Crystal; Space group; Theory; Remark; Calculated bandgap energy [eV]
RbTl2VBr6; R-3; r²SCAN+U+rVV10; -; 1.3
ThRu3C; Pm-3m; HSE06; -; 0.0
Cs₄PrAc₃O₈; R3̄m; HSE06; 4f levels left out; 3.7
KPaOS₂; P4/mmm; r2SCAN; -; 1.7
LiIrTeO₆; P3̄1c; HSE06; -; 0.8
TmAc₃P₂N₆; P3̄m1; r2SCAN; 4f levels left out; 1.5
MnNiRh2; I-4m2; r2SCAN; -; 0.0
Ra₂Mn₃Sb₂O₂; I4/mmm; HSE06; -; 0.8